According to r²SCAN, an O atom (bonded to 4 In; 2.65 Å from the defect) at an O vacancy holding one H (charge -1; as H on metal; the missing O was bonded to 3 In; nearest metals In at 2.1 Å, In at 2.2 Å, In at 2.3 Å, In at 2.6 Å and In at 3.6 Å) in amorphous InGaZnO_x (In/Ga/Zn molar ratio 10/1/1) (remark: such values missed their lab check; a learned potential made the glass; it may ionize in a larger cell; metals trap two of the electrons, and in HSE06 such forms are almost never as stable as charge +1) has a NQCC C_Q for ¹⁷O of 1.93 MHz and a quadrupolar asymmetry parameter η$_{Q}$ of 0.51.
According to PBEsol ΔSCF on r2SCAN geometries, C on Si's site next to interstitial O in beta-Si3N4 in P63/m (charge -2, atom: C with 1 O at 1.23 Å and 2 N at 1.43 to 1.44 Å, part of the defect) (remark: such values missed their lab check) has a ΔE$_{B}$(C 1s) relative to C_Si (q = 0) of -1.97 eV.
According to ωB97M-V//ωB97X-D3(BJ), dissociative electron capture by gaseous GaCl$_{2}$(OCH$_{2}$CF$_{3}$) to give GaCl(OCH$_{2}$CF$_{3}$)⁻ and atomic chlorine (remark: not checked against measurements) has a minimum energy thermochemically required for the reaction at 0 K of 1.03 eV.
According to r²SCAN, an In atom (bonded to 6 O; 3.24 Å from the defect) at an O vacancy holding one H (charge +1; as H on metal; the missing O was bonded to 3 In; nearest metals In at 2.0 Å, In at 2.1 Å, In at 2.2 Å, In at 3.2 Å and Ga at 3.6 Å) in amorphous InGaZnO_x (In/Ga/Zn molar ratio 3/1/1) (remark: such values missed their lab check, which had only other elements; a learned potential made the glass) has a ¹¹⁵In nuclear quadrupole coupling constant (C_Q) of 209 MHz and a quadrupolar asymmetry parameter η$_{Q}$ of 0.38.
According to ωB97X-D3(BJ), gaseous Mn2(CO)10⁻ (doublet, anion of: dimanganese decacarbonyl) has a Hirshfeld (stockholder) charge of each Mn atom of -0.10 e, a lowest Hirshfeld charge on any carbonyl ligand of -0.13 e, a most positive Hirshfeld charge on a single CO ligand of -0.07 e, a spin population (Hirshfeld) of each manganese atom of 0.39, a lowest integrated Hirshfeld spin density on a single carbonyl ligand of 0.00 and a maximum Hirshfeld spin population on a single CO ligand of 0.03.
According to B2GP-PLYP-D3(BJ)//ωB97X-D3(BJ), the gas-phase reaction e + HfCl(NH$_{2}$)$_{3}$ → Hf(NH$_{2}$)$_{3}$ + Cl⁺ + 2e (remark: not checked against measurements) has a minimum energy thermochemically required for the reaction at 0 K of 18.43 eV.
According to r²SCAN, a $\mathrm{Cu_{i}}$ center in corundum (alumina) (remark: the spin is unsure; a lower state may be missing; this charge state isn't settled) has a Cu local moment for q = +3 (PAW sphere) of 0.91 μ_B and a Cu local moment for q = +2 (PAW sphere) of 0.62 μ_B.
According to r2SCAN+rVV10, Na adatom on a freestanding InSe monolayer has an equilibrium charge state at midgap of 1 e.
According to r2SCAN+rVV10, a neutral Sn atom on Si's site in hydrogen-terminated Si(001)-2×1 surface (periodic cell with a 2.36 nm² cross section) (remark: this method missed its lab check) has a segregation energy from the ninth atomic layer to the top atomic layer (negative if favourable) of -0.13 eV, a segregation energy from the ninth atomic layer to the second atomic layer (negative if favourable) of -0.18 eV, a segregation energy from the ninth atomic layer to the third atomic layer (between the dimer rows) (negative if favourable) of -0.28 eV, a segregation energy from the ninth atomic layer to the third atomic layer (under a dimer row) (negative if favourable) of 0.09 eV, a segregation energy from the ninth atomic layer to the fourth atomic layer (between the dimer rows) (negative if favourable) of -0.21 eV and a segregation energy from the ninth atomic layer to the fourth atomic layer (under a dimer row) (negative if favourable) of 0.17 eV.
According to r2SCAN ΔSCF, an O atom (neighbours Zn at 2.05 Å (which has 4 O), In at 2.17 Å (5 O), In at 2.19 Å (3 O), In at 2.30 Å (6 O); 2.94 Å from the defect) at an O vacancy (charge 0; the missing O was bonded to 2 In and 1 Zn; nearest metals In at 1.8 Å, Zn at 2.2 Å, In at 2.5 Å, Ga at 3.3 Å and In at 3.6 Å) in amorphous InGaZnO4 of low density (4.75 g/cm³) (remark: not checked against measurements; a learned potential made the glass; includes a lasting rearrangement of the glass) has an oxygen 1s core-level binding energy minus its mean value in the film without defects of 0.13 eV.
According to harmonic transition-state theory on optB88-vdW//rev-vdW-DF2, the reaction BH$_{3}$* + Cl* → BH$_{2}$* + HCl* on Mo(110) precovered with 5.3 Cl per nm² (simulation cell of 1.12 nm² in the surface plane) (remark: the same calculation in rev-vdW-DF2 missed its lab check on clean surfaces' barriers; the layer rearranges into a higher form than its reference, and a lower one may exist; an adsorbed state may be short-lived) has a log10 of the backward rate constant in site⁻¹ s⁻¹ at 300 °C and unit coverages of 9.1.
According to r2SCAN+rVV10, the etch step *TiBr2 + *Br → TiBr3(g) (the Ti is an adatom, and takes Br from the terrace) on Ti(0001) with 0.8 Br per nm² on its terrace (1.19 nm² cell) (remark: not checked against measurements; other bonds change too; r2SCAN+rVV10's magnetism here may be an artefact) has a reaction energy excluding product desorption of 0.15 eV.
At the PBEsol ΔSCF on HSE06 geometries level, the mean line of the regular O atoms inside the amorphous HfO2 in a stack of HfO2/SiO2 on Si(001) (model 2) (remark: one small model of the interface; includes this model's interface dipole) shows a ΔBE(O 1s) vs. the interior mean of the a-SiO$_{2}$ on the channel's top surface of -1.64 eV.
According to r²SCAN, K3Au5Pb in Imma (axes a < c < b) has a unit-cell edge length a of 5.699 Å, a unit cell dimension b of 19.704 Å and a c of 8.499 Å.
At the transition-state theory on rev-vdW-DF2//r2SCAN+rVV10 level, CF3C2H4SH adsorbed on Cu(111) (clean surface) (lateral cell area: 0.88 nm²) (remark: this method missed its lab check on desorption) shows a molecular desorption activation energy from the local Arrhenius slope at 250 °C of 0.65 eV, a common logarithm of k$_{des}$ in s⁻¹ for the molecularly adsorbed species leaving intact at 150 °C of 9.7, a common logarithm of k$_{des}$ in s⁻¹ for the molecularly adsorbed species leaving intact at 250 °C of 11.2, a common logarithm of k$_{des}$ in s⁻¹ for the molecularly adsorbed species leaving intact at 350 °C of 12.2 and a common logarithm of k$_{des}$ in s⁻¹ for the molecularly adsorbed species leaving intact at 450 °C of 12.9.
According to r²SCAN, a $\mathrm{Al_{Hf}}$ center in ferroelectric orthorhombic hafnium oxide (lowest-energy structure taken separately for each charge) (remark: not checked against measurements) has a relaxation volume for q = -1, E$_{F}$ at the VBM of -2.1 Å3, a defect relaxation volume in charge state -1 at E$_{F}$ = E$_{CBM}$ of -3.9 Å3, a formation energy shift per percent of tensile biaxial (001) strain, q = -1, at E$_{F}$ = E$_{V}$ of 43 meV/% and a slope of defect formation energy vs. tensile strain, uniaxial stress along [100], charge -1, Fermi level at the valence band edge of -2 meV/%.